{"compound": "RbMnVBr6", "space_group": "P312", "method": "GAM", "total magnetic moment per atom [Bohr magnetons per atom]": 0.78}
{"compound": "PdNiSn4", "space_group": "P4/mmm", "system": "(101) surface, 7.3 Å film", "method": "GGA-PBEsol", "density of states within about 0.2 eV of the Fermi energy [states/eV per atom]": 0.488}